Formula & Method & Remark & Energy change on moving from the terrace to the foot of the step [eV] \\
\hline
Rh/Rh(111), single adatom at an A-type step with alternating Rh and Ag edge atoms & r2SCAN+rVV10 & the adatom is metastable, as it's lower once it enters or rearranges the surface; the slab's magnetism may be an artefact; the added element's arrangement is assumed & -0.939 \\
single Rh adatom at a close-packed step on vicinal Cu(100) & r2SCAN+rVV10 & the adatom is metastable, as it's lower once it enters or rearranges the surface & -0.613 \\
single Ru adatom at a triangular-microfacet step edge (B step) on the (111) face of Ir & RPBE & functionals disagree on its spin & -0.820 \\
single Ru adatom at a square-microfacet (A-type) step on Ru(0001) with In occupying every third site along its edge & r2SCAN+rVV10 & the adatom is metastable, as it's lower once it enters or rearranges the surface; the slab's magnetism may be an artefact; the added element's arrangement is assumed & -1.179 \\